DFT results

ωB97M(2) with measured sublimation enthalpies predicts that the reaction RuCp2(g) + CH3CH(CH3)OH(g) → Ru(s) + 2 CpH(g) + CH3C(CH2)OH(g) (remark: the same calculation in ωB97M-V missed its lab check) has a ΔH(298 K) of reaction of 2.01 eV.

ωB97M-V with measured sublimation enthalpies gives the reaction 1/2 [RhCl(CO)2]2(g) + 1/2 H2(g) → Rh(s) + 2 CO(g) + HCl(g) (remark: this method missed its lab check) a ΔH(298 K) of reaction of 0.52 eV.

ωB97M(2) with measured sublimation enthalpies predicts that MoF6(g) + 3 H2(g) → Mo(s) + 6 HF(g) (remark: the same calculation in ωB97M-V missed its lab check) has a ΔH(298 K) of reaction of -0.22 eV.

ωB97M-V with measured sublimation enthalpies predicts that the reaction Ir(acac)(CO)2(g) + N2H4(g) → Ir(s) + 1/2 C2H4(g) + 2 HCN(g) + 4 CO(g) + 7/2 H2(g) (acac: acetylacetonate) (remark: this method missed its lab check) has a ΔH(298 K) of reaction of 4.59 eV.